Computed values

An O–H defect pair ($\mathrm{O_{i}}$–$\mathrm{H_{i}}$) in indium gallium zinc oxide [P2/m, no. 10] (Ga and Zn ordered in rows, charge +1, on the O site with 1 Ga at 1.94 Å and 3 In at 2.21 to 2.23 Å, atom: Zn with 4 O at 1.91 to 1.99 Å, 3.6 Å from the defect) was studied in r²SCAN, where its ground-state Bader charge of Zn equals 1.31 e and its change in Zn Bader charge relative to the perfect crystal equals -0.02 e. Within r²SCAN on r²SCAN+rVV10 geometries, a surface Zn atom (bonded to 3 O, and to N of the adsorbate; 1.6 Å below the adsorbate-free surface's top heavy atom) beside intact adsorbed aniline on hydroxyl-terminated wurtzite ZnO(0001) with bridging OH at a surface density of 5.6 nm⁻² (at a coverage of 0.92/nm²) (remark: the slab has an unscreened polarization field; a bond of the surface opens) is found to have a ground-state Bader charge of Zn of 1.25 e and a Bader charge on core-ionised Zn, counting the hole's positive charge of 1.84 e.